Simulation summary

KTeO2Br (space group P21/m) by DFT (r2SCAN) -> energy separation ΔE to the next valence band 0.00 eV
SrPtF6 (space group P-31c) by DFT (r2SCAN) -> energy separation ΔE to the next valence band 0.00 eV
Rb3PrPm2O6 (space group C2/m) by DFT (r2SCAN) -> energy separation ΔE to the next valence band 0.00 eV
K3As2Br6Cl3 (space group P-3m1) by r2SCAN+rVV10 -> energy separation ΔE to the next valence band 0.72 eV